Simulation summary

Crystal  Symmetry  Case  Method  Absolute Seebeck coefficient S(T = 600 K) at doping level N = 1e+18 cm⁻³ [μV K⁻¹]  Absolute Seebeck coefficient S(T = 600 K) at doping level N = 1e+19 cm⁻³ [μV K⁻¹]  Absolute Seebeck coefficient S(T = 600 K) at doping level N = 1e+20 cm⁻³ [μV K⁻¹]  Absolute Seebeck coefficient S(T = 600 K) at doping level N = 1e+21 cm⁻³ [μV K⁻¹]
Rb2Bi2(SeO3)3F2  Cm, No. 8  conduction electrons  r2SCAN with spin–orbit coupling  -629  -432  -246  -100
lead bromochloride (PbBrCl)  Pnma, No. 62  p-type carriers  HSE06 with spin–orbit coupling  730  532  336  155
Rb2GeS3  C2/m, No. 12  p-type carriers  r2SCAN with spin–orbit coupling  762  564  367  182
sodium orthothioborate (Na3BS3)  C2/c, No. 15  conduction electrons  HSE06 with spin–orbit coupling  -723  -525  -329  -147